Simulation summary

* SnSb2Te4, sheet, +3% uniaxial strain in its plane, at right angles to a shortest lattice vector: DFT-PBEsol energy relative to the unstrained structure 4.849 meV per atom, σ2D (uniaxial, tensile positive) 2.275 N/m